Computed values

formula & space group & system & method & energy difference ΔE with respect to the unstrained lattice [meV atom⁻¹] & half-trace of the in-plane stress tensor (compression negative) [GPa] \\
\hline
GaAs & P42/mnm & +3.6% biaxial strain in the (001) plane & SCAN+rVV10 & 25.26 & 4.462 \\
Cd3 Mg2 S5 & #166 & +2% biaxial strain in the (10-10) plane, other dimensions held & PET-OMAD-S+D3(BJ) (machine-learned potential) & 8.636 & 3.638 \\
Mg3Zn2O5 & C2/m & -0.75% biaxial strain in the (010) plane & rigid-ion Morse (force field) & 1.188 & -2.753 \\
c-BN & - & +1% biaxial strain in the (111) plane, other dimensions held & DFT (r2SCAN) & 3.608 & 10.40 \\